Calculated properties

TiVN2 [I41/amd]
functional: r2SCAN
V/N: 9.3 Å³ per atom

ScIrS3 (scandium iridium sulfide) [#14]
functional: r2SCAN+rVV10
V/N: 17.8 Å³ per atom

ordered Cu2Te0.5Se2.5 [#59]
functional: r2SCAN
V/N: 21.0 Å³ per atom

CuCr4VS8 [P3m1]
functional: r2SCAN
V/N: 17.2 Å³ per atom

AuRhS2 [R-3m]
functional: r2SCAN
V/N: 19.0 Å³ per atom

ordered Ba0.5Ca0.5SnSb2 [#139]
functional: r2SCAN
V/N: 30.9 Å³ per atom

Ba5Zr2P3 [Imma]
functional: r2SCAN
V/N: 38.5 Å³ per atom

BaYNiO4 (barium yttrium nickel oxide) [#62]
functional: HSE06
V/N: 12.9 Å³ per atom

Ta2O4(CO3) [#14]
functional: r2SCAN+rVV10
V/N: 11.3 Å³ per atom

Ba3B19O7 [#31], spin polarization neglected
functional: r2SCAN
V/N: 10.0 Å³ per atom

CrRh3O6 (chromium rhodium oxide) [#14]
functional: r2SCAN+U
V/N: 10.2 Å³ per atom

CuPtS2 [P2/m]
functional: r2SCAN+rVV10
V/N: 17.5 Å³ per atom

ordered Cs0.75Li0.25Ge [#62]
functional: r2SCAN
V/N: 35.4 Å³ per atom

BaIrGa intermetallic [#129]
functional: r2SCAN+rVV10
V/N: 26.1 Å³ per atom

Na2TcPb intermetallic [#57]
functional: r2SCAN
V/N: 25.8 Å³ per atom

SrW5Si3 (strontium tungsten silicide) [#25]
functional: r2SCAN
V/N: 17.8 Å³ per atom